First-principles data

compound & system & functional & remark & E(TS) − E(adsorbed reactants) [eV] & TS energy relative to isolated reactants [eV] & transition-state energy relative to the adsorbed products [eV] & overall energy barrier including desorption (largest rise from any state to a subsequent one) [eV] \\
\hline
(101)-oriented alpha-cristobalite SiO$_{2}$ with a silanol number of 4.9 OH/nm2 (all single silanols) & reaction O-Si(SiCl3)Cl2* + tBuOH → O-Si(SiCl3)Cl(OtBu)* + HCl (co-reactant's ligand exchange; following O-H* + Si2Cl6 → O-Si(SiCl3)Cl2* + HCl; the grafted Si is bonded to one O of the surface; SiCl3 = trichlorosilyl), 1.63 nm² supercell & RPBE//r²SCAN+rVV10 & r2SCAN+rVV10 missed its lab check on barriers; a higher saddle may lie on the way & 0.85 & 0.90 & 0.83 & 0.90 \\